Formula  Symmetry  Theory  Remark  Energy of mixing from In3GaAl2As6 and In3GaAl2P6 in the Cm structure [meV/atom]
In3GaAl2AsP5  Cm  LDA  doubtful: it includes the strain energy of another functional's geometry  7.311